With HSE06 on r2SCAN geometries, we obtain for an H atom (of a hydroxyl; nearest O at 0.983 and 1.66 Å; its O has Zn at 1.86 Å (which has 3 O), Zn at 1.96 Å (5 O)) at interstitial H (charge +1; as a hydroxyl; nearest metals Zn at 2.3 Å, Zn at 2.4 Å, Ga at 2.5 Å, Ga at 2.8 Å and In at 3.2 Å) in amorphous InGaZnO4 (cooled at 270 K/ps) (remark: such values missed their lab check, which had only other elements; a learned potential made the glass) a quadrupole coupling C_Q of ²H of 0.233 MHz and a field-gradient asymmetry η of 0.11.